Q: What does optB88-vdW//r²SCAN+rVV10 give for the reaction Hf(NMe2)4 → HfC8H24N4(H)* (in which the surface's O-H bond parts, with what it took from the surface in brackets; Hf(NMe2)4 = tetrakis(dimethylamido)hafnium) at a full inhibitor layer of benzoic acid (bound by PhCOOH + OH* → C7H5O2* + H2O; 5.0 per nm²) on OH-terminated amorphous HfO$_{2}$ (6.7 OH nm⁻²) (1.19 nm² cell) (remark: not checked against measurements; a surface atom is drawn up, over an unknown barrier; from a constrained structure, not a true saddle; one patch of a glass that a learned potential made)?
A: The apparent barrier (transition state vs. separated reactants) is 2.80 eV and the barrier height measured from the adsorbed state is 3.82 eV.

Task: estimate the rev-vdW-DF2//r²SCAN+rVV10 result for the reaction HfCp(NMe2)3 → C11H22HfN3* + H* (by C-H scission; HfCp(NMe2)3 = (cyclopentadienyl)tris(dimethylamido)hafnium) on bare NiSi(010), in the setting Pnma, whose b is the shortest axis (1.13 nm² cell) (remark: not checked against measurements; the slab has a lower form).
Answer: energy of the adsorbed products relative to the separated reactants -1.09 eV

Task: estimate the rev-vdW-DF2//r²SCAN+rVV10 result for the reaction F* + Hf(MeCp)2Me(OMe) → OMe* + Hf(MeCp)2MeF (Hf(MeCp)2Me(OMe) = methoxo(methyl)bis(methylcyclopentadienyl)hafnium) on a-SiO$_{2}$ (F coverage: 4.1 nm⁻²) (1.45 nm² cell) (remark: not checked against measurements; one patch of a glass that a learned potential made; the slab has a lower form).
Answer: energy of the adsorbed products relative to the separated reactants -0.78 eV, energy of the separated products relative to the separated reactants -0.22 eV and energy of desorption of the volatile product 0.56 eV

Task: estimate the transition-state theory on optB88-vdW//r²SCAN+rVV10 result for MoOCl4 adsorbed on clean NiAl(110) (0.92 nm² cell) (remark: not checked against measurements).
Answer: activation energy for molecular desorption from the Arrhenius equation at 250 °C 2.85 eV, log10(k$_{des}$/s⁻¹) for molecular desorption at 150 °C -16.8, log10(k$_{des}$/s⁻¹) for molecular desorption at 250 °C -10.3, log10(k$_{des}$/s⁻¹) for molecular desorption at 350 °C -5.9 and log10(k$_{des}$/s⁻¹) for molecular desorption at 450 °C -2.8

Q: What does rev-vdW-DF2//r²SCAN+rVV10 give for the reaction [C6H6N]* + WOCl4 → Cl* + [C6H6N]WOCl3 at a full inhibitor layer of aniline (bound by aniline + OH* → C6H6N* + H2O; 4.5 per nm²) on OH-terminated amorphous Al$_{2}$O$_{3}$ (7.2 OH nm⁻²) (1.11 nm² cell) (remark: not checked against measurements; one patch of a glass that a learned potential made; the slab has a lower form)?
A: The energy of the separated products relative to the separated reactants is -0.21 eV.

Q: What does r²SCAN+rVV10 give for the reaction MoF6 → MoF5* + F* at a full inhibitor layer of acetic acid (bound by AcOH → C2H3O* + O* + ½ H2; 3.9 per nm²) on clean molybdenum (110) surface (1.54 nm² cell) (remark: not checked against measurements; other bonds change too)?
A: The energy of the adsorbed products relative to the separated reactants is -2.22 eV.

Task: estimate the optB88-vdW//r²SCAN+rVV10 result for the reaction O-H* + Ru(EtCp)(dmpd) → O-Ru(dmpd)* + EtCpH (Ru(EtCp)(dmpd) = (2,4-dimethylpentadienyl)(ethylcyclopentadienyl)ruthenium) on amorphous MoO3 with 4.1 OH per nm² (a model of molybdenum's native oxide) (1.46 nm² cell) (remark: not checked against measurements; one patch of a glass that a learned potential made).
Answer: energy of the adsorbed products relative to the separated reactants -1.14 eV, energy of the separated products relative to the separated reactants -0.07 eV and energy of desorption of the volatile product 1.07 eV

Q: What does ωB97M-V//r²SCAN+rVV10 give for the reaction Ru(cymene)(chd·H)* + H2 → RuH(cymene)* + chd·H2 on β-Si3N4(0001) with 6.0 OH and 6.0 NH per nm², carrying the product of O-H* + Ru(cymene)(chd) → O-Ru(cymene)(chd·H)* (1.50 nm² cell) (remark: not checked against measurements; a lower path may exist; the saddle may be that of another motion; the slab has a lower form)?
A: The barrier height measured from the adsorbed state is 0.66 eV and the apparent barrier (transition state vs. separated reactants) is 0.55 eV.

Task: estimate the r²SCAN+rVV10 result for (cyclopentadienyl)tris(dimethylamido)hafnium adsorbed on a full inhibitor layer of thiophene (bound by thiophene → C4H3S* + ½ H2; 4.7 per nm²) on clean copper (111) surface (1.48 nm² cell).
Answer: smallest adsorbate–inhibitor H–H separation 2.24 angstrom, height of the precursor's Hf relative to the undisturbed layer's topmost non-H atom 3.7 angstrom and net Bader charge of the adsorbed molecule -0.01 e

Task: estimate the r²SCAN+rVV10 result for bis(cyclopentadienyl)cobalt adsorbed on a full inhibitor layer of butanethiol (bound by BuSH → C4H9S* + ½ H2; 6.1 per nm²), less one molecule per cell, on clean cobalt (0001) surface (1.47 nm² cell).
Answer: smallest adsorbate–inhibitor H–H separation 2.26 angstrom, height of the precursor's Co relative to the undisturbed layer's topmost non-H atom 2.0 angstrom and net Bader charge of the adsorbed molecule 0.06 e

Task: estimate the transition-state theory on r²SCAN+rVV10 result for the reaction MoCl5 → MoCl4* + Cl* at a full inhibitor layer of aniline (bound by aniline → C6H6N* + ½ H2; 2.7 per nm²) on bare W(110) (1.48 nm² cell, gas at 10 Pa) (remark: not checked against measurements; from a constrained structure, not a true saddle; the inhibitors move aside, over an unknown barrier; with estimated vibrations).
Answer: Arrhenius activation energy at 400 °C, relative to the adsorbed state 0.14 eV, log10 of the prefactor of the reaction from the adsorbed state in s⁻¹ at 400 °C 13.2, base-10 logarithm of the unimolecular rate constant from the adsorbed state in s⁻¹ at 400 °C 12.1 and base-10 logarithm of the per-site forward rate in s⁻¹ at 400 °C, assuming no reverse reaction 4.1

Task: estimate the transition-state theory on ωB97M-V//r²SCAN+rVV10 result for bis(ethylcyclopentadienyl)ruthenium adsorbed on a full inhibitor layer of (dimethylamino)trimethylsilane (bound by SiMe3(NMe2) + H* → SiC3H9* + C2H7N; 2.5 per nm²), less one molecule per cell, on amorphous Si$_{2}$N$_{2}$O surface terminated with 1.7 NH$_{2}$, 3.4 OH and 3.4 NH groups per nm² (1.18 nm² cell, gas at 10 Pa) (remark: not checked against measurements; one patch of a glass that a learned potential made; the slab has a lower form; with estimated vibrations).
Answer: log10 θ$_{eq}$ of the intact molecule at 250 °C, neglecting reactions -6.4

Q: What does transition-state theory on rev-vdW-DF2//r²SCAN+rVV10 give for bis(cyclopentadienyl)nickel adsorbed on a full inhibitor layer of (dimethylamino)trimethylsilane (bound by SiMe3(NMe2) → SiC5H14N* + ½ H2; 1.9 per nm²) on clean ruthenium (0001) surface (1.57 nm² cell, gas at 10 Pa) (remark: not checked against measurements; with estimated vibrations)?
A: The log10 θ$_{eq}$ of the intact molecule at 250 °C, neglecting reactions is -9.4.

Q: What does transition-state theory on optB88-vdW//r²SCAN+rVV10 give for bis(ethylcyclopentadienyl)ruthenium adsorbed on a full inhibitor layer of (dimethylamino)trimethylsilane (bound by SiMe3(NMe2) + H* → SiC3H9* + C2H7N; 2.8 per nm²) on hydroxylated wurtzite ZnO(0001), with 5.6 bridging OH per nm² (1.44 nm² cell) (remark: not checked against measurements; the polar slab has an unscreened field; with estimated vibrations)?
A: The log10(k$_{des}$/s⁻¹) for molecular desorption at 150 °C is 11.6 and the log10(k$_{des}$/s⁻¹) for molecular desorption at 250 °C is 12.9.

Q: What does transition-state theory on ωB97M-V//r²SCAN+rVV10 give for H2 adsorbed on hydroxylated monoclinic ZrO2(-111), with 4.5 bridging OH per nm², carrying the product of O-H* + Ru(EtCp)(NC4H4) → O-Ru(EtCp)* + pyrrole (1.33 nm² cell) (remark: not checked against measurements; the precursor's own reaction is doubtful)?
A: The log10(k$_{des}$/s⁻¹) for molecular desorption at 150 °C is 12.8 and the log10(k$_{des}$/s⁻¹) for molecular desorption at 250 °C is 13.0.

Task: estimate the transition-state theory on optB88-vdW//r²SCAN+rVV10 result for the reaction C4H10O3P* + H2O → BuPO3H2 + OH* at a full inhibitor layer of butylphosphonic acid (bound by BuPO3H2 → PC4H10O3* + ½ H2; 4.8 per nm²) on clean platinum (111) surface (1.67 nm² cell, gas at 10 Pa) (remark: r2SCAN+rVV10 missed its lab check on layers' densities and losses; a higher saddle may lie on the way).
Answer: Arrhenius activation energy at 250 °C, relative to the adsorbed state 1.50 eV, base-10 logarithm of the unimolecular rate constant from the adsorbed state in s⁻¹ at 250 °C -2.3, log k$_{b}$ (base 10, backward reaction, s⁻¹) at 250 °C 6.7 and lg of the reactive collision probability at the surface at 250 °C -19.8

Task: estimate the transition-state theory on optB88-vdW//r²SCAN+rVV10 (no better than guessing on published processes) result for the initial uptake of bis(ethylcyclopentadienyl)ruthenium with no inhibitor on Co(0001), with a full layer of H in fcc hollows versus methylated amorphous SiO2 (a model of SiOCH), with 2.8 Si-CH3 and 1.4 OH per nm² (precursor at 10 Pa) (remark: r2SCAN+rVV10 missed its lab check on sticking probabilities; first steps on ideal surfaces, not a film's selectivity; one patch of a glass that a learned potential made; the limits are for a further step that takes 1 s or no time; the slab may have a lower form; this approach missed its lab check on selectivity; uptake on H-covered Co may be too high; uptake on SiOCH may be too high).
Answer: lower limit of log10 of the uptake rate on hydrogen-covered cobalt over that on SiOCH at 150 °C -1.3 and upper limit of log10 of the uptake rate on hydrogen-covered cobalt over that on SiOCH at 150 °C 18.1

Task: estimate the transition-state theory on HSE06-D3(BJ)//r²SCAN+rVV10 result for the reaction Ru(EtCp)* + H2 → RuH* + EtCpH on Cu2O(100) with 5.6 bridging OH per nm² (a model of copper's native oxide), carrying the product of O-H* + Ru(EtCp)(dmpd) → O-Ru(EtCp)* + Hdmpd (1.43 nm² cell, gas at 10 Pa) (remark: not checked against measurements; a spin crossing wasn't calculated; its electronic state is in doubt; the precursor's own reaction is doubtful; the product can fall back, so it assumes a further step that takes 1 s).
Answer: common logarithm of the net per-site reaction rate in s⁻¹ at 150 °C, competition from other reactions ignored -14.3, common logarithm of the net per-site reaction rate in s⁻¹ at 250 °C, competition from other reactions ignored -13.6, common logarithm of the net per-site reaction rate in s⁻¹ at 350 °C, competition from other reactions ignored -13.1 and common logarithm of the net per-site reaction rate in s⁻¹ at 450 °C, competition from other reactions ignored -11.2

Task: estimate the transition-state theory on rev-vdW-DF2//r²SCAN+rVV10 result for the reaction MoCl5 → MoCl4* + Cl* at a full inhibitor layer of aniline (bound by aniline → C6H6N* + ½ H2; 2.4 per nm²), less one molecule per cell, on clean tantalum (110) surface (1.23 nm² cell, gas at 10 Pa) (remark: not checked against measurements; its electronic state is in doubt; with estimated vibrations).
Answer: base-10 logarithm of the unimolecular rate constant from the adsorbed state in s⁻¹ at 400 °C 10.3

Task: estimate the optB88-vdW//r²SCAN+rVV10 result for the reaction MoO2Cl2 → MoO2Cl2* (between the inhibitors) at a full inhibitor layer of butanoic acid (bound by nPrCOOH → C4H7O2* + ½ H2; 5.6 per nm²), less one molecule per cell, on bare TiN(100) (1.78 nm² cell) (remark: not checked against measurements; the adsorbed precursor is ionized, so this holds only at about one per cell; the top may be a constrained point on the way into the layer).
Answer: barrier height measured from the adsorbed state 0.17 eV

Q: What does transition-state theory on rev-vdW-DF2//r²SCAN+rVV10 (no better than guessing on published processes) give for the initial uptake of tetraisopropoxohafnium with no inhibitor on bare Cu(111) versus amorphous TiO2 with 4.1 OH per nm² (precursor at 10 Pa) (remark: this method missed its lab check on sticking probabilities; first steps on ideal surfaces, not a film's selectivity; one patch of a glass that a learned potential made; the limits are for a further step that takes 1 s or no time; this approach missed its lab check on selectivity; uptake on Cu(111) may be too high; uptake on TiO2 may be too high)?
A: The lower limit of the common logarithm of the Cu(111)-to-TiO$_{2}$ uptake-rate ratio at 150 °C is -1.2, the lower limit of the common logarithm of the Cu(111)-to-TiO$_{2}$ uptake-rate ratio at 250 °C is -2.4 and the lower limit of the common logarithm of the Cu(111)-to-TiO$_{2}$ uptake-rate ratio at 350 °C is -3.1.

Q: What does optB88-vdW//r²SCAN+rVV10 give for the reaction Hf(MeCp)2Me(OMe) → C14H19HfO* + H* (by C-H scission; Hf(MeCp)2Me(OMe) = methoxo(methyl)bis(methylcyclopentadienyl)hafnium) on bare C54-phase TiSi$_{2}$(001) (1.57 nm² cell) (remark: r2SCAN+rVV10 missed its lab check on barriers; the saddle may be that of another motion; the slab has a lower form)?
A: The apparent barrier (transition state vs. separated reactants) is -1.57 eV and the largest barrier from a minimum on the path itself is 0.73 eV.

Task: estimate the transition-state theory on optB88-vdW//r²SCAN+rVV10 result for the reaction O-[C5H13O2Si]* + HfCl4 → O-HfCl3* + [C5H13O2Si]Cl at a full inhibitor layer of trimethoxy(propyl)silane (bound by Si(nPr)(OMe)3 + H* → SiC5H13O2* + CH4O; 2.0 per nm²), less one molecule per cell, on amorphous WO$_{3}$ with 4.1 × 10¹⁴ OH/cm² (model of W native oxide) (1.46 nm² cell, gas at 10 Pa) (remark: not checked against measurements; a higher saddle may lie on the way; an unconfirmed saddle; one patch of a glass that a learned potential made; with estimated vibrations).
Answer: base-10 logarithm of the unimolecular rate constant from the adsorbed state in s⁻¹ at 250 °C -12.3

Task: estimate the transition-state theory on rev-vdW-DF2//r²SCAN+rVV10 (no better than guessing on published processes) result for the initial uptake of tris(acetylacetonato)rhodium with no inhibitor on bare TiN(100) versus amorphous Si3N4 with 4.3 NH2 and 4.3 NH per nm² (precursor at 10 Pa) (remark: this method missed its lab check on sticking probabilities; first steps on ideal surfaces, not a film's selectivity; one patch of a glass that a learned potential made; the slab has a lower form; this approach missed its lab check on selectivity; uptake on Si3N4 may be too low; uptake on TiN(100) may be too high).
Answer: log10 of the uptake rate on TiN(100) over that on Si$_{3}$N$_{4}$ at 150 °C 15.8, log10 of the uptake rate on TiN(100) over that on Si$_{3}$N$_{4}$ at 250 °C 14.1 and log10 of the uptake rate on TiN(100) over that on Si$_{3}$N$_{4}$ at 350 °C 13.0

Q: What does r²SCAN+rVV10 give for the reaction Ru(tmm)(CO)3 → Ru(tmm)(CO)2* + CO* (Ru(tmm)(CO)3 = tricarbonyl(trimethylenemethane)ruthenium) at a full inhibitor layer of aniline (bound by aniline → C6H6N* + ½ H2; 3.4 per nm²), less one molecule per cell, on bare WC(0001) with W termination (0.88 nm² cell) (remark: not checked against measurements; the layer has a lower form)?
A: The energy of the adsorbed products relative to the separated reactants is -2.00 eV.

Task: estimate the transition-state theory on HSE06-D3(BJ)//r²SCAN+rVV10 result for the reaction Si-H* + RuO4 → Si-(RuO4·H)* on (110)-oriented silicon terminated with one hydrogen per topmost surface atom (1.25 nm² cell, gas at 10 Pa) (remark: r2SCAN+rVV10 missed its lab check on sticking probabilities; a lower path may exist; a lower, reacted state exists).
Answer: log k$_{b}$ (base 10, backward reaction, s⁻¹) at 250 °C -19.4 and lg of the reactive collision probability at the surface at 250 °C -1.6

Q: What does r²SCAN+rVV10 give for the reaction Mo(CO)6 → Mo(CO)5* + CO on Ge(100)-(2×1), with one H on each dimer atom (1.28 nm² cell)?
A: The Mo–C separation at the saddle point for the bond that breaks is 3.04 angstrom, the lower bound on the magnitude of the imaginary vibrational frequency at the transition state is 84 cm-1 and the zero-point correction to the activation energy measured from the separated reactants is -0.04 eV.

Q: What does transition-state theory on optB88-vdW//r²SCAN+rVV10 give for the reaction HfCp2Me2 → Hf(C5H5)2Me* + Me* (HfCp2Me2 = bis(cyclopentadienyl)dimethylhafnium) on wz-CoO(0001) with 5.7 bridging OH nm⁻², as a model of the native oxide on cobalt (1.40 nm² cell, gas at 10 Pa) (remark: r2SCAN+rVV10 missed its lab check on sticking probabilities; a lower path may exist; this method nearly closes the oxide's gap)?
A: The base-10 logarithm of the unimolecular rate constant from the adsorbed state in s⁻¹ at 250 °C is 8.0.